Calculated properties

formula  symmetry  case  theory  electron effective mass [electron masses]
LaScAl2O6  P-3m1, trigonal  +1% biaxial strain in the (10-10) plane  PW91  0.42
Sn3GeSi2N8  Pm, monoclinic  -  DFT (PBEsol)  0.25